DFT results

| Crystal | Symmetry | Method | Calculated direct band gap [eV] | Calculated fundamental gap including spin–orbit effects [eV] |
|---|---|---|---|---|
| Ba2Sb2S5 | Pca21 | HSE06 | 1.81 | 1.78 |
| ZnAg2GeTe3S | #8 | HSE06 | 0.51 | 0.41 |